compound, symmetry, functional, bulk modulus [GPa]
Mg4RhNi, I422, GGA-PBEsol, 68
ZnCd3TeS3, Pmm2, MACE-MPA-0 (machine-learned potential), 48
Ag3Cu, Pmm2, PET-OMAD-S (machine-learned potential), 123
YSc2, I4/mmm, r²SCAN, 46